Calculated properties

Task: estimate the RPBE result for Pd13Be11Ga2 (001) [P4/mmm, tetragonal].
Answer: C adsorption energy (RPBE) 4.01 eV, ΔE_ads(CH3) at the RPBE level 0.26 eV and C adsorption energy minus CH3 adsorption energy (RPBE) 3.75 eV

Task: estimate the RPBE result for CsCl-type RhZn (110).
Answer: C adsorption energy (RPBE) 1.80 eV, ΔE_ads(CH3) at the RPBE level 0.96 eV and C adsorption energy minus CH3 adsorption energy (RPBE) 0.83 eV